{"compound": "amorphous In-Ga-Zn oxide (In:Ga:Zn = 1:4:1)", "system": "Ga atom (bonded to 5 O; 2.55 Å from the defect) at an O vacancy holding two H (charge +2; as one H on metal and a hydroxyl; the missing O was bonded to 3 Ga; nearest metals Ga at 1.8 Å, Ga at 2.4 Å, Ga at 2.8 Å, Ga at 2.9 Å and Ga at 3.1 Å)", "method": "HSE06 on r²SCAN geometries", "remark": "such values missed their lab check; a learned potential made the glass", "⁷¹Ga QCC (C_Q) [MHz]": -5.6}
{"compound": "the reaction MoO2Cl* → MoOCl* + O* on Mo(110) precovered with 8.0 O per nm²", "system": "1.12 nm² cell", "method": "r²SCAN+rVV10//rev-vdW-DF2", "remark": "the same calculation in rev-vdW-DF2 missed its lab check on clean surfaces' barriers; the layer rearranges into a higher form than its reference, and a lower one may exist; the barrier may be too high, as the path starts above the reactants' lowest state; the saddle has no imaginary mode on a rigid slab", "transition-state energy relative to the adsorbed reactant [eV]": 0.56}
{"compound": "the reaction Al(N(CH3)2)2F* → Al(N(CH3)2)2* + F* on Al/Ir-terminated IrAl(110)", "method": "rev-vdW-DF2", "transition-state Al–F bond length for the bond being broken [Å]": 3.38, "magnitude of the imaginary frequency at the transition state in the rigid-slab approximation [1/cm]": 36, "net adsorbate charge at the transition state from Bader analysis [e]": -0.33, "zero-point energy contribution to the forward activation barrier [eV]": -0.05}
{"compound": "reaction acac* → CH3C(CH)O* + CH3CO* on Si-terminated CoSi2(111)", "system": "acac: acetylacetonate", "method": "harmonic transition-state theory on RPBE//rev-vdW-DF2", "decadic logarithm of the forward rate coefficient in s⁻¹ at 200 °C": 2.8, "decadic logarithm of the forward rate coefficient in s⁻¹ at 300 °C": 4.3, "decadic logarithm of the forward rate coefficient in s⁻¹ at 400 °C": 5.3, "log10(k_rev/s⁻¹) at 300 °C, per site at unit coverages": 1.1}
{"compound": "β-Si3N4(0001) with 6.0 NH2/nm² and 6.0 NH/nm²", "system": "band of the antisymmetric N-H stretch of hydrogen-bonded NH2 bonded to Si (the lower in wavenumber of 2 such; 3 modes per cell) at the reacting site after the step N-MoF5* + NH3 → N-MoF4(NH2)* + HF (earlier: MoF6 binds at N-H and loses F as HF; one surface proton had also moved), 1.5 nm² per periodic cell", "method": "rev-vdW-DF2", "remark": "not checked against measurements; the product may have lower forms", "IIR per cell (E ⊥ surface) [km/mol]": 32}
{"compound": "near-interface Si dangling bond with three N back-bonds at Si3N4 on both polar faces of GaN", "system": "5.1 Å into the amorphous Si3N4 from interface 2, the N face, (000-1), of GaN against Si3N4, total charge 0, reaction: Si• + H2 → Si-H + H", "method": "RPBE + transition-state theory with a kT/h prefactor", "remark": "one path at one site in one model; not checked against measurements", "log10 of the ZPE-corrected forward rate constant in s⁻¹ at 125 °C": 7.9, "log10 of the ZPE-corrected forward rate constant in s⁻¹ at 400 °C": 10.2}
{"compound": "WSi2", "space_group": "I4/mmm", "system": "interstitial Si", "method": "PBEsol + dilute-defect thermodynamics", "remark": "not checked against measurements; may not be converged with the cell's size", "low-T effective defect formation energy, E_f^eff, for the on-stoichiometry crystal [eV]": 6.04}
{"compound": "gas-phase reaction GeF3Cl → GeF3 + Cl", "method": "a collision-limit estimate on CCSD(T)//PBE0-D3(BJ)", "remark": "not checked against measurements", "log₁₀ of the upper-bound high-pressure-limit rate coefficient in s⁻¹ at 200 °C": -26.6, "log₁₀ of the upper-bound high-pressure-limit rate coefficient in s⁻¹ at 300 °C": -19.0, "log₁₀ of the upper-bound high-pressure-limit rate coefficient in s⁻¹ at 400 °C": -13.6}